Computed values

Formula  Case  Theory  Remark  ΔBE(Co 2p3/2) vs. the substrate peak [eV]
bare Co(0001) slab  surface Co atom (bonded to 9 Co, and to S of the adsorbate; 0.1 Å above the adsorbate-free surface's top heavy atom) beside intact adsorbed thiophene, at a coverage of 1.19/nm²  RPBE ΔSCF on r2SCAN+rVV10 geometries  its lab check passed, but had no case like this; at best metastable, as a reacted form is lower; about the mean of a spin-split line  -0.10
clean CoSi2(111) surface with Si–Co–Si trilayer termination  surface Co atom (bonded to 7 Si, and to Ti of the adsorbate; 0.7 Å below the adsorbate-free surface's top heavy atom) beside intact adsorbed Ti(OMe)4, at a coverage of 0.91/nm²  PBEsol ΔSCF on r2SCAN+rVV10 geometries  its lab check passed, but had no case like this  0.27